First-principles data

formula & space group & theory & net spin moment [μB per atom] \\
\hline
MnAu2Ga & Fm-3m & LDA+SOC & 0.96 \\